compound & space group & case & theory & E(ε) − E(0) [meV atom⁻¹] & half-trace of the in-plane stress tensor (compression negative) [GPa] \\
\hline
ordered Ge₀.₂₅Si₀.₇₅ & P3m1, No. 156 & +3% biaxial strain in the (0001) plane, other dimensions held & Tersoff (force field) & 25.02 & 6.069 \\
Mg₆SeTe₅ & Cmmm, No. 65 & +1.6% biaxial strain in the (001) plane & MACE-MPA-0 (machine-learned potential) & 2.819 & 1.046 \\